{"formula": "NaCoPuCl6", "sg": "P-31c", "xc": "r2SCAN+U", "occupied Cl 3p band center relative to the valence band maximum [eV]": -2.81}
{"formula": "double perovskite La2MnTiO6", "xc": "r2SCAN+U", "second-order elastic constant C44 [GPa]": 89.7, "second-order elastic constant C55 [GPa]": 80.2, "second-order elastic constant C66 [GPa]": 67.5, "second-order elastic constant C15 [GPa]": -0.6, "second-order elastic constant C25 [GPa]": 6.9, "second-order elastic constant C35 [GPa]": -7.9}